At the ωB97M-V//ωB97X-D3(BJ) level, the gas-phase dissociative ionization e⁻ + APTES → CH3CH2OSi(OCH2CH3)CH2CH2CH2NH2⁺ (rearranged) + OEt + 2 e⁻ (parent molecule: (3-aminopropyl)triethoxysilane) (remark: not checked against measurements; a structure keeps a stray imaginary mode) shows a thermochemical threshold energy at 0 K of 8.77 eV. According to DD-r2SCAN, a B$_\text{N}$ center in c-boron nitride (in its lowest form at each charge) (remark: not checked against measurements) has a transition level above valence band (-1/-2) of 4.32 eV, a pressure coefficient of the transition level's height above the valence band (-1/-2) of 5 meV/GPa and a pressure coefficient of the transition level's depth below the conduction band (-1/-2) of -1 meV/GPa. At the PBE0-D3(BJ)//ωB97X-D3(BJ) level, the gas-phase ion-pair formation e⁻ + SiMe3(NHMe) → SiMe3⁻ + NHMe⁺ (rearranged) + e⁻ (remark: not checked against measurements) shows a thermochemical threshold energy at 0 K of 9.50 eV. According to B3LYP-D4/C-PCM, the first transition state in the aqueous cleavage of the Si-O bond of Si(OH)3-OTi(OH)3 (a cluster model of a silicate of Ti) by HF2⁻ (3 further explicit waters, etchant at 1 mol/L, associative path; at this point: Si-F forms and H transfer) has a Si-O distance (bond to the leaving group) of 1.633 Å, a magnitude of the imaginary frequency of 189 cm-1, a Si-F distance (forming bond) of 2.218 Å and an angle between the forming bond and the bond to the leaving group of 85 degrees. According to LDA on r2SCAN+rVV10 geometries, a metal-ferroelectric-metal stack of (001)-oriented P4mm KNbO$_3$ and Ag(001) electrodes at zero bias (16 cation planes thick, ending in NbO2 below and KO above, fcc Ag strained to fit the film, abrupt single-domain model, polarized toward the top interface) (remark: not checked against measurements; sensitive to the k-mesh; carriers spilled into the film in r2SCAN+rVV10, so barriers and fields reflect a pinned band edge, not the interface) has an out-of-plane electric field in the film (negative if it opposes the polarization) of 3.7 MV/cm. According to DFT-r2SCAN, an In atom (bonded to 5 O; to 6 O without the defect; 2.07 Å from the defect) at an O vacancy (charge +2; the missing O was bonded to 4 In; nearest metals In at 2.0 Å, In at 2.1 Å, In at 2.3 Å, In at 2.6 Å and In at 3.4 Å) in amorphous In-Zn oxide (In:Zn = 2:1) (remark: not checked against measurements; a learned potential made the glass; without the cell's charged background, about 0.2 eV higher per unit of positive charge; with the core hole its sign may differ) has an initial-state In 1s binding-energy shift (relative to its element's mean in the defect-free film) of 0.34 eV and an initial-state In 1s binding-energy shift (relative to the same atom without the defect) of 0.29 eV. At the r2SCAN ΔSCF on r2SCAN+rVV10 geometries level, a surface Ru atom (bonded to H, 6 Al and 4 Ru; 0.1 Å above the adsorbate-free surface's top heavy atom; one of 2 alike) beside intact adsorbed GaEt3 on bare (110) face of RuAl (coverage 1.00 per nm²) (remark: its lab check passed, but had no case like this; partly dissociated, with a bond stretched by over 18%; at best metastable, as a reacted form is lower) shows a core-level Ru 3d5/2 binding-energy shift (relative to the substrate's own line) of -0.11 eV, an initial-state part of the Ru 3d5/2 shift (relative to the substrate's own line) of 0.00 eV and a final-state (screening) part of the Ru 3d5/2 shift (relative to the substrate's own line) of -0.11 eV. At the r2SCAN-D4//ωB97X-D3(BJ) level, gaseous BI (name: boron monoiodide) (remark: this method's mean absolute error is over its lab check's limit) shows a vertical ionization energy of 9.10 eV. According to DFT-r2SCAN, a Pt$_\text{Si}$ center in titanium monosilicide [Pnma] (remark: not checked against measurements) has a formation energy relative to that of Pt's most stable site (extreme Ti-rich limit, where a native defect costs no energy) of 0.00 eV, a formation energy relative to that of Pt's most stable site (extreme Si-rich limit, where a native defect costs no energy) of 2.65 eV and a formation energy relative to that of Pt's most stable site (chemical potentials midway between their two extremes) of 0.00 eV. According to LAK on r2SCAN geometries, a Ga atom (bonded to 4 O at 1.82 to 1.85 Å) in amorphous InGaZnO$_4$ (defect-free, quenched sample 6) (remark: such values missed their lab check; a learned potential made the glass) has a quadrupole coupling C_Q of ⁷¹Ga of 8.9 MHz. At the r2SCAN molecular dynamics level, one impact of a neutral 25 eV He atom on pristine W(100) (incident along the normal, on a line that passes 1.29 Å from W at the top and 1.64 Å from W at the top, slab at 0 K, at the moment of the greatest force on the projectile) (remark: one trajectory, not a mean) shows a force on the projectile of 59.3 eV/Å, a distance from the projectile to the nearest W atom of 1.10 Å, a depth of the projectile (below the host's highest atom, negative above it) of 2.43 Å and a kinetic energy of the projectile of 4.70 eV. According to PBEsol on rescaled r2SCAN geometries, a free-standing 0.46 nm diameter [0001] nanowire of Os [P63/mmc] (5 atoms per repeat) (remark: this method missed its lab check on elements' work functions; the relaxation wasn't fully converged) has a work function of 4.56 eV. According to RPBE//r2SCAN+rVV10, the reaction PH3(g) → PH2* + H* (dissociative adsorption; PH2 goes to the Si atom and H to the Sn atom) at the two atoms of one dimer (bare Si and bare Sn) on clean Si(001)-2x1 (2.36 nm² cell) (remark: not checked against measurements) has an adsorption energy before reaction (negative if bound) of -0.80 eV, a reaction energy (from the separated reactants to the product) of -0.88 eV and a reaction energy (from the separated reactants to the product, at the best site found) of -1.09 eV. According to rev-vdW-DF2, cyclo[CH2CH2CH2CH2CH2] adsorbed on Si-terminated C49-TiSi2(021) (axes a < c < b) (remark: this method missed its lab check on binding energies) has a harmonic free energy of adsorption at 10 Pa (200 °C) of 0.76 eV, a harmonic free energy of adsorption at 10 Pa (300 °C) of 0.98 eV and a harmonic free energy of adsorption at 10 Pa (400 °C) of 1.20 eV. According to r2SCAN+rVV10, tetragonal (P42/nmc) HfO$_2$:Fe with Fe at a cation-site fraction of 18.8% and compensating V_O at an O-site fraction of 4.69% (stress-free, one quasi-random Hf26Fe6O61 cell) (remark: the tetragonal cell is distorted, and is tetragonal only on average) has a density of 9.518 g/cm³ and an effective polar phonon frequency of 254 cm-1. According to HSE06 on r2SCAN geometries, GaAs (F-43m) with Be on 3.7% of the Ga sites (8.1×10²⁰ cm⁻³) (periodic array of neutral dopants, at the undoped r2SCAN lattice, no spin-orbit coupling) (remark: this method missed its lab check) has a computed change in the band gap (undoped host with as many holes in jellium) of -0.024 eV, a rise of the absorption edge (undoped host with as many holes in jellium) of 0.465 eV, an optical effective mass (undoped host with as many holes in jellium) of 0.404 m_e and a unscreened plasma energy (undoped host with as many holes in jellium) of 1.67 eV. According to PBEsol on rescaled r2SCAN geometries, a free-standing 3.13 nm thick (100) film of RhAl [Pm-3m] (21 atomic layers, both faces Al-terminated) has a density of states at the Fermi level of 0.435 states/(eV atom). According to DFT-r2SCAN, an In atom (with a share of the trapped electrons; neighbours O at 2.09, 2.19, 2.26 and 2.32 Å; nearest metal Ga at 2.65 Å; 1.73 Å from the defect) at an O vacancy (charge 0; the missing O was bonded to 1 In and 2 Ga; nearest metals Ga at 1.5 Å, In at 1.7 Å, Ga at 2.9 Å, In at 3.0 Å and Zn at 3.2 Å) in In-Ga-Zn oxide (amorphous, 4:2:3 metal atomic ratio) (remark: such values missed their lab check, which had only other elements; a learned potential made the glass) has a quadrupole coupling C_Q of ¹¹⁵In of -344 MHz and a field-gradient asymmetry η of 0.05. According to LC-ωPBE-D3(BJ)/SMD//B3LYP-D4, the aqueous cleavage of the Sb-O bond of Sb(OH)2-OSb(OH)2 (a cluster model of the native oxide of a III-V compound of Sb) by F⁻ (3 further explicit waters, etchant at 1 mol/L, associative path) (remark: this method missed its lab check; no saddle was found, so a constrained structure stands in for it; in ωB97M-V/SMD it lies below a neighboring minimum, so is no barrier from that side) has a Gibbs energy of the fourth transition state relative to the separated reactants (Sb-O breaks, 25 °C) of 54.4 kJ/mol. At the DFT-r2SCAN level, S substituting for Si at the coincidence interface of C54 TiSi2(001) with bcc Ta(110) (one solute atom per 1.18 nm², matched at 6:15 surface cells, rotated by 10.7°, Ta strained by 1.6% and 0.2%, with a the shortest axis and c the longest) (remark: not checked against measurements; an idealized interface, with no sites tried inside the Ta; the conductor would break within itself first) shows a free-surface segregation energy from a substitutional site in bulk TiSi2 (negative if bound) (solute on the Ta fracture surface) of -2.53 eV. At the ωB97M-V//ωB97X-D3(BJ) level, dissociative electron ionisation of an isolated InClBr$_2$ molecule into InClBr⁺, atomic bromine and 2 outgoing electrons (remark: not checked against measurements) shows a thermochemical threshold energy at 0 K of 11.05 eV. According to scalar-relativistic LDA, the isolated neutral S–Nb diatomic system (lowest electronic state found, relative to the separate atoms) (remark: not checked against measurements) has an interaction energy (1.1 Å apart) of 68.09 eV, an interaction energy (1.2 Å apart) of 42.39 eV, an interaction energy (1.3 Å apart) of 25.26 eV, an interaction energy (1.4 Å apart) of 13.75 eV, an interaction energy (1.5 Å apart) of 5.971 eV and an interaction energy (1.6 Å apart) of 0.786 eV. According to r2SCAN on r2SCAN+rVV10 geometries, a Sn atom (bonded to 4 O, and to 2 O of the surface) of intact adsorbed Sn(OMe)4 on SiO$_2$(101) (α-cristobalite, single SiOH: 4.9 nm⁻²) (coverage 0.61 per nm²) has a Bader charge of Sn (ground state) of 2.50 e, a Bader charge of Sn (with the core hole, counting its charge) of 2.79 e and an adsorbate's gain of Bader electrons with the core hole (which overstates the charge transfer) of 0.18. At the LAK + Boltzmann transport with a constant mean free path level, Nb$_5$Ni$_4$P$_4$ (niobium nickel phosphide) [I4/m] (r2SCAN structure) (remark: not checked against measurements) shows a transverse orbital magnetoresistance Δρ/ρ (averaged over three axes, with field times mean free path at 100 T nm) of 2.6 %, a transverse orbital magnetoresistance Δρ/ρ (averaged over three axes, with field times mean free path at 1000 T nm) of 63 %, a longitudinal orbital magnetoresistance Δρ/ρ (averaged over three axes, with field times mean free path at 100 T nm) of 1.3 % and a longitudinal orbital magnetoresistance Δρ/ρ (averaged over three axes, with field times mean free path at 1000 T nm) of 23 %.